First-principles data

AlPS3Se (P1, #1), +1.6% biaxial strain in the (001) plane
functional: MS-PBEl
elastic strain energy: 0.789 meV per atom
average in-plane stress (σ_xx + σ_yy)/2 (tensile > 0): 0.363 GPa

KBeSb (P-6m2)
functional: HSE06
calculated minimum direct band gap: 1.824 eV
directionally averaged hole effective mass (harmonic mean): 0.301 mₑ

AuCs5SOSe (P4mm, #99)
functional: HSE06
remark: doubtful: it includes the strain energy of another functional's geometry
heat of formation: -1.0 eV per atom

Al3B2As4Sb (R3m, #160)
functional: PET-MAD-S 1.6 (machine-learned potential)
bulk modulus B_0: 78 GPa

AlMoW2 (P42/mmc, #131)
functional: PBEsol
lowest Γ-point phonon frequency excluding acoustic modes (imaginary reported as negative): 125.7 cm^-1
phonon-limited basal-plane resistivity at 300 K: 22.39 μΩ-cm
ρ_ph(300 K) along c: 17.61 μΩ-cm
λ: 0.357
average distance an electron travels between collisions at 300 K: 6.825 nm

GaAgSTe (I212121, #24)
functional: HSE06
volume per atom: 26 Å³ per atom

SnAl4O8 (C2/m, #12)
functional: r2SCAN
volume per atom: 11 Å³ per atom

HgNa2Cs2P2 (R-3m, #166)
functional: BLYP+D3(BJ)
C33: 23.37 GPa
C44: 2.17 GPa
Voigt-Reuss-Hill Poisson ratio ν_VRH: 0.396
polycrystalline longitudinal elastic wave velocity v_l: 2.318 km s⁻¹
aggregate shear-wave velocity V_S: 0.963 km s⁻¹
θ_D from elastic constants: 99.75 K

CsY2TlSe4 (P-6m2), -0.5% uniaxial strain along [0001]
functional: MS-B86bl
calculated band-gap energy: 2.0 eV

Hg8SeTe7 (P-4m2)
functional: r²SCAN+D3(BJ)-ATM
volume per atom: 34 Å³ per atom

SnBa6S8 (Fm-3m, #225)
functional: LDA
electron band mass: 0.37 mₑ

AuTa (P4/nmm, #129), +2.4% uniaxial strain along [100], other dimensions held
functional: MN12-L
mean density of states in a window of roughly ±0.2 eV centred on E_F: 0.733 states/eV per atom
mean magnitude of the group velocity on the Fermi surface: 5.369 10⁵ m/s

PbIn2I6 (R3, #146)
functional: vdW-DF-C09
remark: without LO-TO splitting
highest-frequency Γ mode without LO–TO splitting: 150 cm^-1

BeZnS2 (P-4m2), +3% biaxial strain in the (001) plane
functional: PBEsol
calculated band-gap energy: 3.0 eV

CdSrSi (I-4m2, #119), on the lattice of SrAgSi
functional: rev-vdW-DF2
mean density of states in a window of roughly ±0.2 eV centred on E_F: 0.524 states/eV per atom

YNi6P4 (P-6m2)
functional: PBEsol
mean density of states in a window of roughly ±0.4 eV centred on E_F: 0.513 states/eV per atom
G_VRH: 76.05 GPa
Hill-averaged Young's modulus: 201.7 GPa
C11: 291.6 GPa
C12: 147.3 GPa
C13: 137.8 GPa